Simulation summary

Zr2Se3S in Cm, No. 8, 2D slab, 1L nanosheet by r²SCAN (remark: doubtful) => electron affinity χ 5.27 eV
NbSeTe in P3m1, No. 156 by PBE+D3(BJ) => a 3.512 Å, lattice parameter c 25.48 Å